Simulation summary

Within PBEsol ΔSCF on r2SCAN+rVV10 geometries, a surface Si atom (bonded to O and 2 Si, and to C of the adsorbate; 1.4 Å below the adsorbate-free surface's top heavy atom) beside reacted CH2 (inserted into a surface Si-Si bond) on Si(100)-(2×1) slab with one OH at the same end of every dimer in a row and one H at the opposite end (surface coverage 0.85 nm⁻²) (remark: the surface is metastable, as it has a lower form; other products may be lower) is found to have a Si 2p3/2 binding energy (referenced to the vacuum level of the adsorbate-free surface, calibrated to one measured line) of 104.73 eV and a ΔE_B(Si 2p3/2) relative to the substrate line of 1.02 eV.